With PBE, we obtain for an Al substitutional on Si in B20 CoSi (doped with 25% aluminum) a calculated energy gap between occupied and unoccupied states of 0.000 eV.
With r2SCAN, we obtain for orthorhombic SiC (Cmmm, #65) a calculated energy gap between occupied and unoccupied states of 0.000 eV.
Calculations on a N substitutional on O in rutile GeO2 (P4_2/mnm, #136) (1/16 substitution) with HSE06@PBE yield a calculated energy gap between occupied and unoccupied states of 2.732 eV, a total spin moment m_s of the cell of 1 μ_B and a largest local magnetic moment (spin contribution) of 0.300 μ_B.
Calculations on hexagonal ordered Hg0.5Zn0.5Te (P6_3mc, #186) with optB88-vdW yield a calculated energy gap between occupied and unoccupied states of 0.099 eV.
With PBEsol, we obtain for the neutral Sn vacancy (next to 3 Ge and 1 Si) in monoclinic ordered Sn0.3Ge0.3Si0.4 (Cm, #8) (30 atoms/cell) a calculated energy gap between occupied and unoccupied states of 0.000 eV.
Calculations on the neutral Sb vacancy in half-Heusler NiLuSb (24 atoms/cell) with AM05 yield a calculated energy gap between occupied and unoccupied states of 0.000 eV.
With PBE, we obtain for a neutral Ni-on-Zn antisite in La2NiZnO6 (R-3) (40-atom cell) a calculated energy gap between occupied and unoccupied states of 0.000 eV.
With rVV10, we obtain for a neutral Se-on-W antisite defect (next to 6 Se) in trigonal ordered W0.5Mo0.5SeTe (P3m1, #156) (48 atoms/cell) a calculated energy gap between occupied and unoccupied states of 0.060 eV.
Calculations on a Cd substitutional on In (site 5 of 6) in trigonal In6Te3Se2S (P3m1, #156) (doped with 16.7% cadmium) with SCAN yield a calculated energy gap between occupied and unoccupied states of 0.000 eV.
With HSE03, we obtain for C substituting for N (next to 1 Ge and 3 Zn) in ZnGeN2 (P3m1) (1 in 18) (remark: doubtful: the moment doesn't fit the electron count, so bands are partly filled on this k-mesh) a calculated energy gap between occupied and unoccupied states of 0.000 eV, a total spin moment m_s of the cell of 1.249 μ_B and a largest local magnetic moment (spin contribution) of 0.318 μ_B.
With HSE06, we obtain for a neutral Ge-on-Mg antisite defect (next to 3 Ge and 1 Si) in rhombohedral ordered Mg2Si0.5Ge0.5 (R-3m, #166) (24-atom supercell under +1.6% (0001) biaxial strain ({111} of the parent cubic lattice)) (remark: doubtful: the step to a band edge, which was taken from another method's bands, may not hold here) a calculated energy gap between occupied and unoccupied states of 0.000 eV.
Calculations on N substituting for O (1-fold site) in tetragonal PbTiO3 (P4mm) (under +0.5% of biaxial strain in the (001) plane, 16.7% N) with HSE06 yield a calculated energy gap between occupied and unoccupied states of 0.000 eV.
With BLYP, we obtain for Nb substituting for Sn in CsRbSnI6 (F-43m) (1 in 4) (remark: doubtful: the moment doesn't fit the electron count, so bands are partly filled on this k-mesh) a calculated energy gap between occupied and unoccupied states of 0.000 eV.
With PW91, we obtain for Mg substituting for Si (site 1 of 8) in GeSi4 (Cm) (1 in 24) (remark: doubtful: the moment doesn't fit the electron count, so bands are partly filled on this k-mesh) a calculated energy gap between occupied and unoccupied states of 0.000 eV.
Calculations on a neutral P-on-Ga antisite (site 5 of 5) in Ga5AlP6 (P1) (24-atom cell) with PBE yield a calculated energy gap between occupied and unoccupied states of 0.000 eV.
With LDA, we obtain for the neutral W vacancy (site 1 of 2) in trigonal ordered W0.5Mo0.5S1.5Se0.5 (P3m1, #156) (36 atoms/cell) a calculated energy gap between occupied and unoccupied states of 0.000 eV.
With PBE, we obtain for a Ga substitutional on Pb in rhombohedral lead tin selenide (PbSnSe2) (R-3m, #166) (1/7 substitution) a calculated energy gap between occupied and unoccupied states of 0.000 eV.
Calculations on monoclinic lead tin selenide (Pb2SnSe3) (P2/m, #10) with rSCAN yield a calculated energy gap between occupied and unoccupied states of 0.000 eV.
Calculations on monoclinic ordered In0.75Ga0.25N (Pm, #6) with optB88-vdW yield a calculated energy gap between occupied and unoccupied states of 0.066 eV.
Calculations on a neutral Ga interstitial in orthorhombic Ga2AsBi (C222, #21) (biaxial ε_∥ = -1.5%, (110) plane in the ordered lattice's basis, cell size 32 atoms) with PBE+D3(BJ) yield a calculated energy gap between occupied and unoccupied states of 0.000 eV.
Calculations on N substituting for O (site 2 of 3) in GeSi2O6 (C2) (4.17% N) with HSE06@PBE yield a calculated energy gap between occupied and unoccupied states of 3.103 eV, a total spin moment m_s of the cell of 1 μ_B and a largest local magnetic moment (spin contribution) of 0.294 μ_B.
With r2SCAN, we obtain for trigonal SnGe7Si4 (P3m1, #156) a calculated energy gap between occupied and unoccupied states of 0.052 eV.
With r2SCAN+D3(BJ), we obtain for a P substitutional on Te (site 5 of 5) in monoclinic ordered Sb2Te2.5Se0.5 (Pm, #6) (doped with 20% phosphorus) a calculated energy gap between occupied and unoccupied states of 0.000 eV.
With PBEsol, we obtain for a N substitutional on C (site 2 of 2) in hexagonal tin carbide (SnC) (P6_3mc, #186) (doped with 25% nitrogen) a calculated energy gap between occupied and unoccupied states of 0.000 eV.